Computed values

harmonic transition-state theory on rev-vdW-DF2 gives the reaction Co(tmeda)Cl2* → Co(CH3N(CH3)CH2CHN(CH3)CH3)Cl2* + H* on Co/Si-terminated CoSi2(110) (tmeda: tetramethylethylenediamine) (remark: this method missed its lab check on barriers; a much lower path may exist; further bonds break past the saddle) a log10 of the forward rate constant in s⁻¹ (200 °C) of 5.1, a log10 of the forward rate constant in s⁻¹ (300 °C) of 6.9, a log10 of the forward rate constant in s⁻¹ (400 °C) of 8.1, a log10 of the backward rate constant in s⁻¹ (300 °C, per site at unit coverages) of 6.6 and a log10 of the reaction probability per collision from the gas (300 °C) of 0.0.
harmonic transition-state theory on rev-vdW-DF2 predicts that the reaction (MeCp)* → cyclo[C(CH2)CHCHCHCH]* + H* on Ir(100) (remark: this method missed its lab check on barriers) has a log10 of the forward rate constant in s⁻¹ (200 °C) of 7.6, a log10 of the forward rate constant in s⁻¹ (300 °C) of 8.5, a log10 of the forward rate constant in s⁻¹ (400 °C) of 9.1 and a log10 of the backward rate constant in s⁻¹ (300 °C, per site at unit coverages) of 4.1.
harmonic transition-state theory on r²SCAN+rVV10//rev-vdW-DF2 predicts that the reaction Rh(cod)(Cp)* → Rh(Cp)* + cod* on Rh(111) precovered with 1.3 (Cp) per nm² (1.57 nm² cell, cod: 1,5-cyclooctadiene) (remark: the same calculation in rev-vdW-DF2 missed its lab check on clean surfaces' barriers; the energy of spin polarization is rev-vdW-DF2's; DFT didn't follow the whole path; the slab's lower magnetic state isn't used; may be too fast, as any rise to the separated fragments isn't counted) has a log10 of the forward rate constant in s⁻¹ (200 °C) of -3.8, a log10 of the forward rate constant in s⁻¹ (300 °C) of -0.7, a log10 of the forward rate constant in s⁻¹ (400 °C) of 1.4 and a log10 of the reaction probability per collision from the gas (300 °C, if the layer doesn't block it) of -4.8.
harmonic transition-state theory on optB88-vdW//rev-vdW-DF2 predicts that the reaction Mo(PhEt)2* → Mo(PhEt)* + PhEt* on Mo(110) precovered with 1.1 PhEt per nm² (1.75 nm² cell, PhEt: ethylbenzene) (remark: the same calculation in rev-vdW-DF2 missed its lab check on clean surfaces' barriers; only an estimate, as no saddle converged; may be too fast, as any rise to the separated fragments isn't counted) has a log10 of the forward rate constant in s⁻¹ (200 °C) of 1.2, a log10 of the forward rate constant in s⁻¹ (300 °C) of 3.1 and a log10 of the forward rate constant in s⁻¹ (400 °C) of 4.4.
harmonic transition-state theory on r²SCAN+rVV10//rev-vdW-DF2 gives CHC* dissociation to C2* and H* on the Al/Rh-terminated RhAl(110) surface at a preadsorbed Al coverage of 15.8 nm⁻² (simulation cell of 1.01 nm² in the surface plane) (remark: the same calculation in rev-vdW-DF2 missed its lab check on clean surfaces' barriers; the surface itself rearranges; an adsorbed state may be short-lived) a log10 of the forward rate constant in s⁻¹ (200 °C) of 1.3, a log10 of the forward rate constant in s⁻¹ (300 °C) of 3.4 and a log10 of the forward rate constant in s⁻¹ (400 °C) of 4.9.
harmonic transition-state theory on optB88-vdW//rev-vdW-DF2 gives *CH3COH → *CH3CO + *H over Pt(111) (remark: the same calculation in rev-vdW-DF2 missed its lab check on barriers) a log10 of the forward rate constant in s⁻¹ (200 °C) of 11.8, a log10 of the forward rate constant in s⁻¹ (300 °C) of 12.0, a log10 of the forward rate constant in s⁻¹ (400 °C) of 12.1 and a log10 of the backward rate constant in s⁻¹ (300 °C, per site at unit coverages) of 10.4.
harmonic transition-state theory on r²SCAN+rVV10//rev-vdW-DF2 predicts that the surface reaction Al(CH3)2Cl2(ads) + RuCl(CO)3(ads) → Ru(CH3)Cl(CO)3(ads) + Al(CH3)Cl2(ads) on Al/Ru-terminated RuAl(110) (remark: the same calculation in rev-vdW-DF2 missed its lab check on barriers; a bond is so stretched that an adsorbate may be little more than its pieces; the barrier may be far too high, as the path may not begin at the reactant's lowest pose; the path may not begin at the reactant's pose; the slab's lower magnetic state isn't used) has a log10 of the forward rate constant in s⁻¹ (200 °C, per site at unit coverages) of -14.4, a log10 of the forward rate constant in s⁻¹ (300 °C, per site at unit coverages) of -9.4 and a log10 of the forward rate constant in s⁻¹ (400 °C, per site at unit coverages) of -5.9.
harmonic transition-state theory on optB88-vdW//rev-vdW-DF2 predicts that the reaction Si3H8* + Br* → SiH3SiH2SiH2* + HBr* on Sc/Si-terminated ScSi(010) (axes c < a < b) (remark: the same calculation in rev-vdW-DF2 missed its lab check on barriers; no saddle, and the path may rise further) has a log10 of the forward rate constant in s⁻¹ (200 °C, per site at unit coverages) of -16.0, a log10 of the forward rate constant in s⁻¹ (300 °C, per site at unit coverages) of -10.5 and a log10 of the forward rate constant in s⁻¹ (400 °C, per site at unit coverages) of -6.6.
harmonic transition-state theory on rev-vdW-DF2 predicts that the reaction Al(CH3)2Cl* → Al(CH3)Cl* + CH3* on Al-terminated θ-CuAl2(001) precovered with 1.1 iPr-amd per nm² (1.83 nm² cell, iPr-amd: N,N'-diisopropylacetamidinate) (remark: this method missed its lab check on clean surfaces' barriers; may be too fast, as any rise to the separated fragments isn't counted) has a log10 of the forward rate constant in s⁻¹ (200 °C) of 6.2, a log10 of the forward rate constant in s⁻¹ (300 °C) of 7.1, a log10 of the forward rate constant in s⁻¹ (400 °C) of 7.7 and a log10 of the reaction probability per collision from the gas (300 °C, if the layer doesn't block it) of 0.0.
harmonic transition-state theory on RPBE//rev-vdW-DF2 predicts that the reaction TiF4* + Si* → TiF3* + SiF* on Si/Ti-terminated C54-TiSi2(131) (axes a < b < c) has a log10 of the forward rate constant in s⁻¹ (200 °C, per site at unit coverages) of 2.9, a log10 of the forward rate constant in s⁻¹ (300 °C, per site at unit coverages) of 4.6, a log10 of the forward rate constant in s⁻¹ (400 °C, per site at unit coverages) of 5.9 and a log10 of the backward rate constant in s⁻¹ (300 °C, per site at unit coverages) of 4.2.
harmonic transition-state theory on optB88-vdW//rev-vdW-DF2 gives the reaction Ni(tmeda)Cl2* + Al(CH3)3* → Ni(tmeda)Cl* + Al(CH3)3Cl* on Ni(111) (tmeda: tetramethylethylenediamine) (remark: the same calculation in rev-vdW-DF2 missed its lab check on barriers; the path may rise further; only an estimate, as no saddle converged) a log10 of the forward rate constant in s⁻¹ (200 °C, per site at unit coverages) of 13.0, a log10 of the forward rate constant in s⁻¹ (300 °C, per site at unit coverages) of 13.1 and a log10 of the forward rate constant in s⁻¹ (400 °C, per site at unit coverages) of 13.1.
harmonic transition-state theory on RPBE//rev-vdW-DF2 gives the reaction NiCp2* → Ni(Cp)* + (Cp)* on Ni/Si-terminated NiSi(111) precovered with 3.9 I per nm² (simulation cell of 1.54 nm² in the surface plane) (remark: the layer rearranges into a higher form than its reference, and a lower one may exist; DFT didn't follow the whole path; may be too fast, as any rise to the separated fragments isn't counted; the reactant is unbound in this method, so this means little) a log10 of the forward rate constant in s⁻¹ (200 °C) of -6.3, a log10 of the forward rate constant in s⁻¹ (300 °C) of -3.0 and a log10 of the forward rate constant in s⁻¹ (400 °C) of -0.6.
harmonic transition-state theory on rev-vdW-DF2 gives the reaction Hf(N(CH3)2)(NH2)(Cp)* → Hf(N(CH3)2)(Cp)* + NH2* on Hf/N-terminated HfN(100) (remark: this method missed its lab check on barriers) a log10 of the forward rate constant in s⁻¹ (200 °C) of 1.6, a log10 of the forward rate constant in s⁻¹ (300 °C) of 3.7, a log10 of the forward rate constant in s⁻¹ (400 °C) of 5.1 and a log10 of the backward rate constant in s⁻¹ (300 °C, per site at unit coverages) of 7.9.
harmonic transition-state theory on RPBE//rev-vdW-DF2 gives the reaction Ru(C2H5)Cp(CO)2* → Ru(C2H4)Cp(CO)2* + H* on Ru(10-15) precovered with 11.8 H per nm² (1.69 nm² cell) (remark: the barrier may be too high, as the path starts above the reactants' lowest state; may be too fast, as any rise to the separated fragments isn't counted; the reactant is unbound in this method, so this means little) a log10 of the forward rate constant in s⁻¹ (200 °C) of -2.3, a log10 of the forward rate constant in s⁻¹ (300 °C) of 0.2 and a log10 of the forward rate constant in s⁻¹ (400 °C) of 2.0.
harmonic transition-state theory on r²SCAN+rVV10//rev-vdW-DF2 gives the reaction Ni(CO)4* → Ni(CO)3* + CO* on Si-terminated NiSi2(111) precovered with 7.8 Cl per nm² (1.15 nm² cell) (remark: the same calculation in rev-vdW-DF2 missed its lab check on clean surfaces' barriers; no saddle was found on the path; may be too fast, as any rise to the separated fragments isn't counted) a log10 of the forward rate constant in s⁻¹ (200 °C) of 0.7, a log10 of the forward rate constant in s⁻¹ (300 °C) of 3.5, a log10 of the forward rate constant in s⁻¹ (400 °C) of 5.5 and a log10 of the reaction probability per collision from the gas (300 °C, if the layer doesn't block it) of -10.0.
harmonic transition-state theory on rev-vdW-DF2 gives the reaction SiI2* → SiI* + I* on Si-terminated TaSi2(10-12) precovered with 15.7 Si per nm² (1.53 nm² cell) (remark: this method missed its lab check on clean surfaces' barriers; the surface itself rearranges; the layer rearranges into a lower form than its reference; the barrier may be too high, as the path starts above the reactants' lowest state; counts from the reactant's rearranged layer; the top may be too high, as its layer is in a higher form than the reactant's; the layer is metastable) a log10 of the forward rate constant in s⁻¹ (200 °C) of 8.7, a log10 of the forward rate constant in s⁻¹ (300 °C) of 9.4, a log10 of the forward rate constant in s⁻¹ (400 °C) of 9.9 and a log10 of the backward rate constant in s⁻¹ (300 °C, per site at unit coverages) of 7.1.
harmonic transition-state theory on rev-vdW-DF2 gives Si3H8* dissociation to SiH3SiHSiH3* and H* on the Co/Si-terminated CoSi(100) surface at a preadsorbed CO coverage of 3.4 nm⁻² (simulation cell of 1.17 nm² in the surface plane) (remark: this method missed its lab check on clean surfaces' barriers; it may split as it lands; the barrier may be too low, as DFT didn't follow the whole path) a log10 of the forward rate constant in s⁻¹ (200 °C) of 12.6, a log10 of the forward rate constant in s⁻¹ (300 °C) of 12.9 and a log10 of the forward rate constant in s⁻¹ (400 °C) of 13.1.
harmonic transition-state theory on r²SCAN+rVV10//rev-vdW-DF2 gives the elementary step W(CH3)6* → W(CH2)(CH3)5* + H* on the Si termination of tetragonal WSi2(112) at 4.8 nm⁻² I precoverage (simulation cell of 1.24 nm² in the surface plane) (remark: the same calculation in rev-vdW-DF2 missed its lab check on clean surfaces' barriers; the surface itself rearranges; the layer rearranges into a higher form than its reference, and a lower one may exist; a lower path, on which other bonds change too, may exist; only an estimate, as no saddle converged; may be too fast, as any rise to the separated fragments isn't counted) a log10 of the forward rate constant in s⁻¹ (200 °C) of -13.5, a log10 of the forward rate constant in s⁻¹ (300 °C) of -9.1, a log10 of the forward rate constant in s⁻¹ (400 °C) of -6.0 and a log10 of the reaction probability per collision from the gas (300 °C, if the layer doesn't block it) of -22.1.
harmonic transition-state theory on r²SCAN+rVV10//rev-vdW-DF2 gives the step CH3NH* → CH3* + NH* on the tetragonal polymorph of MoSi2, (110) facet, Mo/Si-terminated (remark: the same calculation in rev-vdW-DF2 missed its lab check on barriers) a log10 of the forward rate constant in s⁻¹ (200 °C) of -2.7, a log10 of the forward rate constant in s⁻¹ (300 °C) of 0.1, a log10 of the forward rate constant in s⁻¹ (400 °C) of 2.1 and a log10 of the backward rate constant in s⁻¹ (300 °C, per site at unit coverages) of -6.9.
harmonic transition-state theory on RPBE//rev-vdW-DF2 predicts that the reaction Al(CH3CH(CH2)CH3)2(hfac)* → Al(CH3CH(CH2)CH3)2* + hfac* on Al/Cu-terminated η2-CuAl(001) (axes b < c < a) (hfac: hexafluoroacetylacetonate) (remark: only an estimate, as no saddle converged) has a log10 of the forward rate constant in s⁻¹ (200 °C) of 0.1, a log10 of the forward rate constant in s⁻¹ (300 °C) of 2.5, a log10 of the forward rate constant in s⁻¹ (400 °C) of 4.2, a log10 of the backward rate constant in s⁻¹ (300 °C, per site at unit coverages) of 5.2 and a log10 of the reaction probability per collision from the gas (300 °C) of -13.2.
harmonic transition-state theory on optB88-vdW//rev-vdW-DF2 gives the reaction Sc(acac)3* → Sc(acac)2* + acac* on Al/Sc-terminated Al3Sc(111) precovered with 10.3 Sc per nm² (2.03 nm² cell, acac: acetylacetonate) (remark: the same calculation in rev-vdW-DF2 missed its lab check on clean surfaces' barriers; the surface itself rearranges; it may split as it lands; the saddle has no imaginary mode on a rigid slab; may be too fast, as any rise to the separated fragments isn't counted) a log10 of the forward rate constant in s⁻¹ (200 °C) of 9.3, a log10 of the forward rate constant in s⁻¹ (300 °C) of 10.0 and a log10 of the forward rate constant in s⁻¹ (400 °C) of 10.5.
harmonic transition-state theory on r²SCAN+rVV10//rev-vdW-DF2 gives the ZrBr2* + H* → ZrBr* + HBr* step on the Si-terminated ZrSi2 (021) surface (cell axes ordered c < a < b) (remark: the same calculation in rev-vdW-DF2 missed its lab check on barriers; only an estimate, as no saddle converged) a log10 of the forward rate constant in s⁻¹ (200 °C, per site at unit coverages) of -10.4, a log10 of the forward rate constant in s⁻¹ (300 °C, per site at unit coverages) of -6.2, a log10 of the forward rate constant in s⁻¹ (400 °C, per site at unit coverages) of -3.2 and a log10 of the backward rate constant in s⁻¹ (300 °C, per site at unit coverages) of 12.8.
harmonic transition-state theory on r²SCAN+rVV10//rev-vdW-DF2 gives the reaction Pt(CH3)3(Cp)* → Pt(cyclo[CCHCHCHCH])(CH3)3* + H* on Si-terminated PtSi(011) (axes b < a < c) precovered with 5.7 I per nm² (simulation cell of 1.58 nm² in the surface plane) (remark: the same calculation in rev-vdW-DF2 missed its lab check on clean surfaces' barriers; the surface itself rearranges; the layer rearranges into a higher form than its reference, and a lower one may exist; may be too fast, as any rise to the separated fragments isn't counted) a log10 of the forward rate constant in s⁻¹ (200 °C) of -8.0, a log10 of the forward rate constant in s⁻¹ (300 °C) of -4.6 and a log10 of the forward rate constant in s⁻¹ (400 °C) of -2.2.
harmonic transition-state theory on RPBE//rev-vdW-DF2 predicts that the reaction Hf(cyclo[CCHCHCHCH])CpCl2* → HfCpCl2* + cyclo[CCHCHCHCH]* on Si-terminated HfSi(210) (axes b < c < a) (remark: an adsorbate's ring lies on the surface, and has nearly left its metal; no saddle was found on the path) has a log10 of the forward rate constant in s⁻¹ (200 °C) of 6.2, a log10 of the forward rate constant in s⁻¹ (300 °C) of 7.5 and a log10 of the forward rate constant in s⁻¹ (400 °C) of 8.5.